SrMg2InGe (space group I4mm) by HSE06 => electronic density of states near the Fermi level (within about 0.2 eV) 0.208 states/eV per atom
Ni$_{3}$Pt$_{4}$Cu (space group P4/mmm, tetragonal), pressure: 5 GPa by r2SCAN => electronic density of states near the Fermi level (within about 0.2 eV) 0.847 states/eV per atom, spin polarization near the Fermi level -56.90 %, maximum local spin moment 0.988 μ_B
Co$_{3}$CuAl$_{2}$ (space group P3m1, trigonal) by v2-sregTM => electronic density of states near the Fermi level (within about 0.2 eV) 0.645 states/eV per atom, spin polarization near the Fermi level -36.61 %, maximum local spin moment 1.482 μ_B
AuSbSe (space group C2/m, monoclinic), pressure: 2 GPa by PBEsol => electronic density of states near the Fermi level (within about 0.2 eV) 0.301 states/eV per atom
Ni$_{3}$Au (space group P6$_{3}$/mmc, hexagonal) by mBEEF (remark: doubtful: the run may have ended in a false, metastable or unconverged electronic or spin state) => electronic density of states near the Fermi level (within about 0.2 eV) 0.728 states/eV per atom, spin polarization near the Fermi level -57.85 %, maximum local spin moment 0.755 μ_B
Ca$_{4}$Se$_{3}$ (space group R$\bar{3}$m, rhombohedral) by BEEF-vdW => electronic density of states near the Fermi level (within about 0.2 eV) 0.158 states/eV per atom
Zr$_{2}$TaC$_{2}$ (space group C2/c, monoclinic) by r2SCAN => electronic density of states near the Fermi level (within about 0.2 eV) 0.354 states/eV per atom, VRH shear modulus G 130.6 GPa, Hill-averaged Young's modulus 318.6 GPa, Poisson's ratio ν$_{H}$ in the Hill approximation 0.220, isotropic aggregate V$_{P}$ 6.468 km s⁻¹, isotropic aggregate V$_{S}$ 3.873 km s⁻¹
Rh$_{3}$Ga (space group I4/mmm, tetragonal) by LDA+SOC => electronic density of states near the Fermi level (within about 0.2 eV) 0.820 states/eV per atom
A15 tungsten, +2% strain along the [111] axis, no transverse cell relaxation by OFR2 (remark: doubtful: the average over energy may be far from the value at the Fermi level itself, and can even change the other way) => electronic density of states near the Fermi level (within about 0.2 eV) 0.355 states/eV per atom
Ni$_{2}$Se$_{3}$ (space group R$\bar{3}$, rhombohedral), (0001) biaxial strain, ε$_{∥}$ = -1.5%, ε$_{⊥}$ = 0 by PBEsol => electronic density of states near the Fermi level (within about 0.2 eV) 0.568 states/eV per atom, strain energy 6.236 meV/atom, average in-plane normal stress (+ tensile, − compressive) -3.881 GPa
CdI2-type zirconium ditelluride, +1.6% strain along the [1$\bar{1}$00] axis, no transverse cell relaxation by r²SCAN+D3(BJ) => electronic density of states near the Fermi level (within about 0.2 eV) 0.207 states/eV per atom, mean Fermi velocity ⟨v$_{F}$⟩ 3.615 10⁵ m/s, strain energy 1.833 meV/atom, uniaxial stress (tension positive) 1.188 GPa
MnCoNi2Al4 (space group P4/mmm) by HSE06 => electronic density of states near the Fermi level (within about 0.2 eV) 0.280 states/eV per atom
tricopper silicide (Cu$_{3}$Si) (space group Fm$\bar{3}$m, cubic), in the Fe$_{3}$Si lattice by PBEsol => electronic density of states near the Fermi level (within about 0.2 eV) 0.205 states/eV per atom, mean Fermi velocity ⟨v$_{F}$⟩ 11.46 10⁵ m/s, second-order elastic constant C$_{11}$ 250.4 GPa, second-order elastic constant C$_{12}$ 257.2 GPa, second-order elastic constant C$_{44}$ 147.0 GPa
Ti$_{3}$Ni$_{2}$Ga$_{3}$ (space group P$\bar{6}$2m, hexagonal), in the Ti$_{3}$Ru$_{2}$Ga$_{3}$ lattice by optB88-vdW => electronic density of states near the Fermi level (within about 0.2 eV) 0.938 states/eV per atom
HfPd (space group P4/nmm) by LDA => electronic density of states near the Fermi level (within about 0.2 eV) 0.867 states/eV per atom, mean Fermi velocity ⟨v$_{F}$⟩ 2.582 10⁵ m/s
K2OsBr6 (space group Fm-3m), +2% uniaxial strain along [111] by r2SCAN => electronic density of states near the Fermi level (within about 0.2 eV) 0.591 states/eV per atom, spin polarization near the Fermi level -100 %, maximum local spin moment 1.521 μ_B, strain energy 0.866 meV/atom, uniaxial stress (tension positive) 0.461 GPa